DFT results

- CaMgYZn (110) surface (P4mm), 12.6 Å film: r²SCAN work function 3.2 eV
- Y$_2$SnC (10$\bar{1}$0) surface (P6$_3$/mmc), 12.4 Å film: r²SCAN work function 3.3 eV
- UIrSi$_3$ (100) surface (I4mm), 8.2 Å film: GGA-PBEsol work function 4.2 eV
- Pt$_4$Ag (001) surface (C2/m), 17.9 Å film: LDA work function 6.1 eV